Simulation summary

Co$_{3}$MnS$_{4}$ (P$\bar{4}$3m) was studied in r²SCAN, where its bulk modulus B equals 39 GPa.

Within r²SCAN, β-TiCu$_{4}$ is found to have a bulk modulus B of 160 GPa.

MgIn4GeSe8 (R3m) was studied in r2SCAN+rVV10, where its bulk modulus B equals 59 GPa.

Within r²SCAN, L12 hafnium trialuminide is found to have a bulk modulus B of 114 GPa.